With PBEsol on HSE06 geometries, we obtain for the carbon-magnesium pair (CB–MgB) in c-boron nitride (charge -1, spin 1/2, about C1 symmetry, nucleus: B with 4 N at 1.54 to 1.59 Å, 2.55 Å from the atom with the most spin) (remark: this charge is never the stable one) an isotropic ¹¹B hyperfine coupling constant of 10.2 MHz, an A<sub>dip</sub>(¹¹B) (A∥ = A<sub>iso</sub> + 2A_dip) of 1.77 MHz, a nuclear quadrupole coupling constant of ¹¹B of 0.28 MHz and a local spin population from Voronoi analysis of 0.019 electrons.
Calculations on InF<sub>3</sub> + SiHCl → In(SiHClF)F<sub>2</sub> (insertion, gas phase) with ωB97M-V//ωB97X-D3(BJ) yield a reaction enthalpy ΔH<sub>r</sub> (298 K) of -318.8 kJ/mol, a free enthalpy of reaction Δ<sub>r</sub>G at 100 °C and 1 bar of -262.1 kJ/mol, a free enthalpy of reaction Δ<sub>r</sub>G at 200 °C and 1 bar of -246.1 kJ/mol, a free enthalpy of reaction Δ<sub>r</sub>G at 300 °C and 1 bar of -230.0 kJ/mol and a free enthalpy of reaction Δ<sub>r</sub>G at 400 °C and 1 bar of -214.0 kJ/mol.